DFT results

InGaZnO₄ (amorphous, quench rate = 270 K/ps), O atom (of a hydroxyl; neighbours Ga at 1.83 Å (which has 4 O); H at 0.969 Å; 0.97 Å from the defect) at interstitial H (charge -1; as a hydroxyl; nearest metals Ga at 2.3 Å, Ga at 2.8 Å, In at 3.3 Å, In at 3.3 Å and In at 3.6 Å)
functional: HSE06 ΔSCF on r2SCAN geometries
remark: a learned potential made the glass; metals trap two of the electrons, and in HSE06 such forms are almost never as stable as charge +1; without the cell's charged background, about 0.2 eV higher per unit of positive charge
O 1s core-level binding energy shift relative to the O average in the defect-free film: 0.66 eV

amorphous multicomponent oxide with In, Ga and Zn cations in a mole ratio of 3:1:2, O atom (neighbours In at 2.04 Å (which has 6 O), In at 2.08 Å (6 O), In at 2.19 Å (6 O)), defect-free quenched configuration #7
functional: LAK ΔSCF on r2SCAN geometries
remark: not checked against measurements; a learned potential made the glass
O 1s core-level binding energy shift relative to the O average in the defect-free film: -0.38 eV

alpha-quartz SiO₂, H at an interstitial site paired with the Si vacancy, charge -1, atom: O with 1 H at 1.07 Å and 1 Si at 1.58 Å, 1.1 Å from the defect
functional: PBEsol ΔSCF on r2SCAN geometries
remark: such values missed their lab check
O 1s BE shift vs. pristine crystal: -2.40 eV